1. gaseous Rh(MeCp)(cod), name: (1,5-cyclooctadiene)(methylcyclopentadienyl)rhodium: ωB97X-D3(BJ) shortest distance from the central rhodium atom to a ligand carbon atom 2.092 angstrom, longest Rh–C distance from the central atom to a ligand 2.277 angstrom, MeCp-Rh-cod angle 180 degrees